DFT results

When the Ge1 Na1 P1(10-10) surface [P6_3mc] (12.5 Å thick layer) is calculated with HSE06 hybrid DFT, the mean nearest-neighbour (NN) spacing is 2.519 angstrom, the slab thickness between the outermost nuclei is 12.59 angstrom and the minimum distance between any two atoms is 2.333 angstrom. We ran r2SCAN meta-GGA on the Ni4 Pt5(110) surface [I4/mmm] (17.0 Å thick layer) and found that its mean nearest-neighbour (NN) spacing is 2.605 angstrom, its slab thickness between the outermost nuclei is 15.10 angstrom and its minimum distance between any two atoms is 2.533 angstrom. We ran r2SCAN meta-GGA on the (100) surface of Pt5Ag6 [C2/m] (9.1 Å film) and found that its mean nearest-neighbour (NN) spacing is 2.744 angstrom, its slab thickness between the outermost nuclei is 8.097 angstrom and its minimum distance between any two atoms is 2.720 angstrom. When the C1 Si4(11-20) surface [R-3m] (3.5 Å thick layer) is calculated with r2SCAN meta-GGA, the mean nearest-neighbour (NN) spacing is 1.984 angstrom, the slab thickness between the outermost nuclei is 2.937 angstrom and the minimum distance between any two atoms is 1.782 angstrom. We ran DFT (PBEsol) on a sheet of U2O4BrCl and found that its mean nearest-neighbour (NN) spacing is 2.276 angstrom, its thickness excluding van der Waals radii is 7.457 angstrom, its cell parameter a is 7.889 angstrom, its length of lattice vector b is 8.222 angstrom, its mean separation ⟨d⟩ between bromine and its 3 closest neighbors is 2.950 angstrom and its mean separation ⟨d⟩ between chlorine and its 3 closest neighbors is 2.804 angstrom. We ran r2SCAN meta-GGA on the Nb1 Pd1(101) surface [P4/mmm] (13.8 Å thick layer) and found that its mean nearest-neighbour (NN) spacing is 2.763 angstrom, its slab thickness between the outermost nuclei is 11.54 angstrom and its minimum distance between any two atoms is 2.737 angstrom. We ran r2SCAN meta-GGA on the (11-20) surface of HfN [P63/mmc] (4.7 Å film) and found that its mean nearest-neighbour (NN) spacing is 2.117 angstrom, its slab thickness between the outermost nuclei is 3.170 angstrom and its minimum distance between any two atoms is 2.058 angstrom. When the Na1 Sm1 Te2(11-20) surface [R-3m] (9.0 Å thick layer) is calculated with DFT (PBEsol), the mean nearest-neighbour (NN) spacing is 3.073 angstrom, the slab thickness between the outermost nuclei is 7.058 angstrom and the minimum distance between any two atoms is 3.018 angstrom. When a sheet of SnAs [R3m] (2 layers) is calculated with r²SCAN+D3(BJ), the mean nearest-neighbour (NN) spacing is 2.631 angstrom, the thickness excluding van der Waals radii is 13.46 angstrom and the mean spacing of neighbouring layers is 8.186 angstrom. When the (100) surface of SrPdSi3 [I4mm] (6.4 Å film) is calculated with r2SCAN meta-GGA, the mean nearest-neighbour (NN) spacing is 2.588 angstrom, the slab thickness between the outermost nuclei is 4.482 angstrom and the minimum distance between any two atoms is 2.369 angstrom. We ran DFT (PBEsol) on the (10-11) surface of Co2Cu2Al [R-3m] (8.8 Å film) and found that its mean nearest-neighbour (NN) spacing is 2.387 angstrom, its slab thickness between the outermost nuclei is 7.543 angstrom and its minimum distance between any two atoms is 2.323 angstrom. We ran r2SCAN meta-GGA on the Ni1 Pd2 Sn4(11-20) surface [R-3m] (10.5 Å thick layer) and found that its mean nearest-neighbour (NN) spacing is 2.609 angstrom, its slab thickness between the outermost nuclei is 8.940 angstrom and its minimum distance between any two atoms is 2.546 angstrom. We ran HSE06 hybrid DFT on the Br5 Na3 Tl2(100) surface [C2/m] (18.9 Å thick layer) and found that its mean nearest-neighbour (NN) spacing is 2.944 angstrom, its slab thickness between the outermost nuclei is 17.46 angstrom and its minimum distance between any two atoms is 2.705 angstrom. When the Cu4 Ni1 Pt4(001) surface [I4/mmm] (3.7 Å thick layer) is calculated with DFT (PBEsol), the mean nearest-neighbour (NN) spacing is 2.499 angstrom, the slab thickness between the outermost nuclei is 1.756 angstrom and the minimum distance between any two atoms is 2.493 angstrom. When the Al1 La2 Si1(100) surface [P2_1/m] (17.5 Å thick layer) is calculated with r2SCAN meta-GGA, the mean nearest-neighbour (NN) spacing is 2.882 angstrom, the slab thickness between the outermost nuclei is 15.71 angstrom and the minimum distance between any two atoms is 2.569 angstrom. When the Ir3 Mg2 Sb1(10-10) surface [P-3m1] (15.3 Å thick layer) is calculated with r2SCAN meta-GGA, the mean nearest-neighbour (NN) spacing is 2.614 angstrom, the slab thickness between the outermost nuclei is 14.25 angstrom and the minimum distance between any two atoms is 2.482 angstrom. We ran r²SCAN+D3(BJ) on a two-dimensional crystal of Hf3 S2 Se1 Te3 [R3] (4 monolayers) and found that its mean nearest-neighbour (NN) spacing is 2.666 angstrom, its thickness excluding van der Waals radii is 22.64 angstrom and its mean spacing of neighbouring layers is 6.440 angstrom. We ran r2SCAN meta-GGA on the Ga3 In1 P1 Sb3(010) surface [P1] (4.3 Å thick layer) and found that its mean nearest-neighbour (NN) spacing is 2.484 angstrom, its slab thickness between the outermost nuclei is 2.991 angstrom and its minimum distance between any two atoms is 2.287 angstrom. When a two-dimensional crystal of Si1 Te1 [Cmc2_1] (1 layer thick) is calculated with HSE06+D3, the mean nearest-neighbour (NN) spacing is 2.445 angstrom, the thickness excluding van der Waals radii is 4.446 angstrom, the cell parameter a is 3.801 angstrom and the length of lattice vector b is 4.057 angstrom. We ran DFT (PBEsol) on the Al1 Co3 Mn2(010) surface [Cmmm] (17.8 Å thick layer) and found that its mean nearest-neighbour (NN) spacing is 2.417 angstrom, its slab thickness between the outermost nuclei is 15.80 angstrom and its minimum distance between any two atoms is 2.406 angstrom. We ran DFT (PBEsol) on the Ba2 Se3(010) surface [Cmc2_1] (4.4 Å thick layer) and found that its mean nearest-neighbour (NN) spacing is 2.800 angstrom, its slab thickness between the outermost nuclei is 2.441 angstrom and its minimum distance between any two atoms is 2.401 angstrom. We ran DFT (PBEsol) on the Br6 Cs1 Sb1 Sn1(11-20) surface [P312] (3.7 Å thick layer) and found that its mean nearest-neighbour (NN) spacing is 2.761 angstrom, its slab thickness between the outermost nuclei is 3.848 angstrom and its minimum distance between any two atoms is 2.639 angstrom. We ran r2SCAN meta-GGA on the Ba1 Fe2 O6 Sr2(101) surface [I4/mmm] (7.6 Å thick layer) (remark: not the ground state) and found that its mean nearest-neighbour (NN) spacing is 2.088 angstrom, its slab thickness between the outermost nuclei is 7.325 angstrom and its minimum distance between any two atoms is 1.838 angstrom. We ran HSE06 hybrid DFT on the Ca2 O4 V1(010) surface [Pbam] (13.7 Å thick layer) and found that its mean nearest-neighbour (NN) spacing is 2.016 angstrom, its slab thickness between the outermost nuclei is 12.52 angstrom and its minimum distance between any two atoms is 1.799 angstrom. When the (10-11) surface of Cu3Al2 [R-3m] (7.0 Å film) is calculated with r2SCAN meta-GGA, the mean nearest-neighbour (NN) spacing is 2.485 angstrom, the slab thickness between the outermost nuclei is 5.963 angstrom and the minimum distance between any two atoms is 2.444 angstrom. When the Au1 Br4 Cl2 Cu1 Rb2(100) surface [I4/mmm] (7.4 Å thick layer) is calculated with r2SCAN meta-GGA, the mean nearest-neighbour (NN) spacing is 2.594 angstrom, the slab thickness between the outermost nuclei is 7.154 angstrom and the minimum distance between any two atoms is 2.125 angstrom. We ran DFT (PBEsol) on the (110) surface of NiAu3 [P4/mmm] (6.1 Å film) and found that its mean nearest-neighbour (NN) spacing is 2.644 angstrom, its slab thickness between the outermost nuclei is 4.154 angstrom and its minimum distance between any two atoms is 2.539 angstrom. We ran r2SCAN meta-GGA on the Cu2 Ge1 Se1 Te2(100) surface [Imm2] (8.5 Å thick layer) and found that its mean nearest-neighbour (NN) spacing is 2.427 angstrom, its slab thickness between the outermost nuclei is 6.594 angstrom and its minimum distance between any two atoms is 2.341 angstrom. We ran r2SCAN meta-GGA on the Ag3 Al1 La1(100) surface [I4mm] (8.6 Å thick layer) and found that its mean nearest-neighbour (NN) spacing is 2.694 angstrom, its slab thickness between the outermost nuclei is 6.811 angstrom and its minimum distance between any two atoms is 2.501 angstrom. We ran r2SCAN meta-GGA on the I1 Na2 O6 Sc1(11-20) surface [R-3] (8.2 Å thick layer) and found that its mean nearest-neighbour (NN) spacing is 1.929 angstrom, its slab thickness between the outermost nuclei is 7.666 angstrom and its minimum distance between any two atoms is 1.783 angstrom. We ran r2SCAN meta-GGA on the layered perovskite Sr2VO4(100) surface (3.8 Å thick layer) and found that its mean nearest-neighbour (NN) spacing is 2.034 angstrom, its slab thickness between the outermost nuclei is 2.884 angstrom and its minimum distance between any two atoms is 1.808 angstrom. When the S1 Te1 Y2(11-20) surface [P6_3/mmc] (8.0 Å thick layer) is calculated with r2SCAN meta-GGA, the mean nearest-neighbour (NN) spacing is 2.780 angstrom, the slab thickness between the outermost nuclei is 6.658 angstrom and the minimum distance between any two atoms is 2.654 angstrom.